AlCo/a-SiO2 interface by r²SCAN with HSE06 band edges (remark: a learned potential made the glass; doubtful) → hole injection barrier 5.14 eV